Calculated properties

Compound; Symmetry; System; Theory; Remark; Result; experiment
Nb2SbO7F; Cmmm; +3% isotropic strain within the (001) plane; SevenNet-l3i5 (machine-learned potential); -; "strain-induced change in total energy 31.51 meV per atom; ⟨σ∥⟩ (tension positive) 12.26 GPa"; -
Fe5PtCoNi3; P4mm; +1.6% biaxial strain in the (001) plane, other dimensions held; r²SCAN; -; "near-Fermi-level density of states (DOS, window half-width ≈ 0.2 eV) 0.656 states/eV per atom; electron spin polarization in an energy window around EF -62.72 %; largest atomic spin magnetic moment 3.221 μB"; -
LaCrO3; R-3c; -; PBEsol; -; largest atomic spin magnetic moment 2.529 μB; LaCrO3 (Pnma): ordered moment = 2.45 μB (for Cr, 4.2 K)
ordered Nb2W2.5Mo0.5; P4/mmm; -; PET-OMat-S (machine-learned potential); -; "C44 59.73 GPa; ν (Hill average) 0.359; longitudinal wave velocity of the polycrystalline aggregate 4.958 km/s; transverse acoustic velocity vT in polycrystalline form 2.328 km/s; θD from elastic constants 304.1 K"; -
AgCu2AsTe3S; Cm; -; r²SCAN; -; enthalpy of formation -0.1 eV/atom; -
Cs2NaAgF6; Fm-3m; -; PBEsol; -; enthalpy of formation -2.1 eV/atom; -
CoRh; P4/nmm; -; LDA; without LO-TO splitting; maximum zone-center phonon frequency (no LO-TO splitting) 269 cm^-1; -
CoFeBi2O8; Cmmm; -; PBEsol; -; volume per atom 12 A^3/atom; -
WAg5Zn4; P4/mmm; -; PET-OMat-S (machine-learned potential); -; lowest optical-branch frequency at the BZ center (negative for an imaginary mode) 28.66 cm^-1; -
Zn2BeCd3Se6; P3m1; -; B3LYP; -; calculated band gap 2.0 eV; -
Cu7Ag; P-6m2; -; r²SCAN; -; volume per atom 12 A^3/atom; -
TiMo2S6; Cm; -; HSE06+D3(BJ); -; calculated band gap 0.4 eV; -
Zr2Ir2Al3Ga; Cm; +2% isotropic strain within the (010) plane; LDA; -; near-Fermi-level density of states (DOS, window half-width ≈ 0.2 eV) 0.457 states/eV per atom; -
LaAgO3; Pm-3m; constrained to the LaCuO3 lattice; r²SCAN; -; near-Fermi-level density of states (DOS, window half-width ≈ 0.2 eV) 0.139 states/eV per atom; -
chalcopyrite AgGaTe2; -; under an applied pressure of 1 GPa; r²SCAN; -; calculated band gap 0.8 eV; AgGaTe2 (chalcopyrite, I-42d) at ambient pressure: band gap = 1.35 eV
C5H5Br2N; Pca21; under an applied pressure of 3 GPa; rVV10; -; lowest optical-branch frequency at the BZ center (negative for an imaginary mode) 18.07 cm^-1; -